First-principles data

LiNaBi2Te4 in P2/m by HSE06 => computed electronic band gap 1.61 eV
La2CI2 in P-3m1 by r2SCAN+D3(BJ) => stiffness matrix element C13 10.70 GPa, stiffness matrix element C33 38.65 GPa, stiffness matrix element C44 8.20 GPa, polycrystalline Poisson's ratio ν (Hill average) 0.284
HgAlGaSe2Te2 in C2 by MACE-MPA-0+D3(BJ) (machine-learned potential) => ΔHf -0.44 eV atom⁻¹
RuIr6Ni in P4/mmm by SOGGA => electronic DOS in a window of about ±0.2 eV centered on the Fermi energy 1.009 states/eV per atom
Ba3SrFe2Se9 in P3m1 by PBEsol (remark: not the ground state) => calculated density 5.260 g/cc, ⟨dNN⟩ 2.632 Å, length of lattice vector a 6.633 Å, c-axis lattice parameter 10.95 Å, average distance from the Se site to its first coordination shell 2.488 Å
monoclinic AlNbO4 in C2/m, +4.5% shear strain between [100] and [010] by PET-MAD-S 1.6 (machine-learned potential) => strain energy Es 4.672 meV/atom, stress in shear 2.778 GPa
Au3Cu7 in C2/m, -1.2% uniaxial deformation along [100] by r2SCAN => length of lattice vector a 13.43 Å, cell parameter along the b axis 3.800 Å, c-axis lattice parameter 5.328 Å, calculated density 12.92 g/cc, ⟨dNN⟩ 2.587 Å, d_min(Au–first shell) 2.574 Å
CoAgAl in P3m1 by r2SCAN => volume per atom 14.5 Å^3/atom